First-principles data

Within EAM (force field), CuMoTi2 in Fm-3m is found to have a volume of 16 Å³/atom.

Within MS2, ordered V2In0.5Al0.5C in P-6m2 (remark: doubtful: it includes the strain energy of another functional's geometry) is found to have a formation energy of -0.4 eV/atom.

Within HSEsol, KNaSrCaI6 in R3 (+2% uniaxial strain along [11-20]) is found to have a calculated smallest direct gap of 4.852 eV.

Within rev-vdW-DF2, PbTiC2 in P3m1 (same cell size and shape as GePbC2) is found to have a density of states within about 0.4 eV of the Fermi level of 0.273 states/eV per atom.